DFT results

Within r2SCAN meta-GGA, H_O (one H on an O site) in amorphous In-Ga-Zn oxide with In:Ga:Zn = 3:2:1 (averaged over sites) (remark: a learned potential made the glass; not checked against measurements) is found to have a H incorporation energy per atom in the vacancy, referenced to H2 gas, charge 0 when empty and +1 when filled, Fermi level at the CBM (negative is favorable) of -0.67 eV and a H incorporation energy per atom in the vacancy, referenced to H2 gas, charge +2 when empty and +1 when filled, Fermi level at the CBM (negative is favorable) of -0.09 eV.

two H sitting in one O vacancy of amorphous In-Ga oxide having In:Ga = 1:1 (averaged over sites) was studied in HSE06 (relaxed in HSE06) (remark: a learned potential made the glass; not checked against measurements), where its H incorporation energy per atom in the vacancy, referenced to H2 gas, charge 0 when empty and 0 when filled, Fermi level at the CBM (negative is favorable) equals 0.07 eV and its H incorporation energy per atom in the vacancy, referenced to H2 gas, charge +2 when empty and 0 when filled, Fermi level at the CBM (negative is favorable) equals 0.00 eV.

the V_O-2H complex in a-InGaZnO with In:Ga:Zn = 1:2:1 (averaged over sites) was studied in HISS (remark: a learned potential made the glass; not checked against measurements), where its H incorporation energy per atom in the vacancy, referenced to H2 gas, charge 0 when empty and 0 when filled, Fermi level at the CBM (negative is favorable) equals 0.04 eV and its H incorporation energy per atom in the vacancy, referenced to H2 gas, charge +2 when empty and 0 when filled, Fermi level at the CBM (negative is favorable) equals -0.53 eV.

Within HSE06 hybrid DFT, an O vacancy holding one H in amorphous In-Ga-Zn oxide (In:Ga:Zn = 2:3:1) (mean over sites) (remark: a learned potential made the glass; not checked against measurements) is found to have a H incorporation energy per atom in the vacancy, referenced to H2 gas, charge 0 when empty and +1 when filled, Fermi level at the CBM (negative is favorable) of -0.22 eV and a H incorporation energy per atom in the vacancy, referenced to H2 gas, charge +2 when empty and +1 when filled, Fermi level at the CBM (negative is favorable) of -0.39 eV.

Within DD-PBE0, an O vacancy holding one H in amorphous In-Zn oxide (In:Zn = 5:1) (mean over sites) (remark: a learned potential made the glass; not checked against measurements) is found to have a H incorporation energy per atom in the vacancy, referenced to H2 gas, charge +2 when empty and +1 when filled, Fermi level at the CBM (negative is favorable) of -0.28 eV and a H incorporation energy per atom in the vacancy, referenced to H2 gas, charge 0 when empty and +1 when filled, Fermi level at the CBM (negative is favorable) of -0.60 eV.

Within HISS, the V_O-2H complex in a-InGaZnO with In:Ga:Zn = 1:4:1 (averaged over sites) (remark: a learned potential made the glass; not checked against measurements) is found to have a H incorporation energy per atom in the vacancy, referenced to H2 gas, charge 0 when empty and 0 when filled, Fermi level at the CBM (negative is favorable) of 0.04 eV and a H incorporation energy per atom in the vacancy, referenced to H2 gas, charge +2 when empty and 0 when filled, Fermi level at the CBM (negative is favorable) of -0.57 eV.

Within HSE06 hybrid DFT, an O vacancy holding two H in amorphous In-Ga-Zn oxide (In:Ga:Zn = 10:1:1) (mean over sites) (remark: a learned potential made the glass; not checked against measurements) is found to have a H incorporation energy per atom in the vacancy, referenced to H2 gas, charge 0 when empty and 0 when filled, Fermi level at the CBM (negative is favorable) of 0.25 eV and a H incorporation energy per atom in the vacancy, referenced to H2 gas, charge +2 when empty and 0 when filled, Fermi level at the CBM (negative is favorable) of 0.50 eV.

an O vacancy holding one H in amorphous InGaZnO4 (cooled at 270 K/ps) (mean over sites) was studied in HSE06 (relaxed in HSE06) (remark: a learned potential made the glass; not checked against measurements), where its H incorporation energy per atom in the vacancy, referenced to H2 gas, charge 0 when empty and +1 when filled, Fermi level at the CBM (negative is favorable) equals -0.35 eV and its H incorporation energy per atom in the vacancy, referenced to H2 gas, charge +2 when empty and +1 when filled, Fermi level at the CBM (negative is favorable) equals -0.62 eV.

the V_O-2H complex in a-InGaZnO with In:Ga:Zn = 2:1:3 (averaged over sites) was studied in r2SCAN meta-GGA (remark: a learned potential made the glass; not checked against measurements), where its H incorporation energy per atom in the vacancy, referenced to H2 gas, charge 0 when empty and 0 when filled, Fermi level at the CBM (negative is favorable) equals 0.19 eV and its H incorporation energy per atom in the vacancy, referenced to H2 gas, charge +2 when empty and 0 when filled, Fermi level at the CBM (negative is favorable) equals 0.58 eV.

Within r2SCAN meta-GGA, an O vacancy holding two H in amorphous In-Ga-Zn oxide (In:Ga:Zn = 1:3:6) (mean over sites) (remark: a learned potential made the glass; not checked against measurements) is found to have a H incorporation energy per atom in the vacancy, referenced to H2 gas, charge 0 when empty and 0 when filled, Fermi level at the CBM (negative is favorable) of 0.03 eV and a H incorporation energy per atom in the vacancy, referenced to H2 gas, charge +2 when empty and 0 when filled, Fermi level at the CBM (negative is favorable) of 0.04 eV.

Within HSE06 (relaxed in HSE06), H_O (one H on an O site) in amorphous In-Ga-Zn oxide with In:Ga:Zn = 5:1:6 (averaged over sites) (remark: a learned potential made the glass; not checked against measurements) is found to have a H incorporation energy per atom in the vacancy, referenced to H2 gas, charge 0 when empty and +1 when filled, Fermi level at the CBM (negative is favorable) of -0.45 eV and a H incorporation energy per atom in the vacancy, referenced to H2 gas, charge +2 when empty and +1 when filled, Fermi level at the CBM (negative is favorable) of -0.24 eV.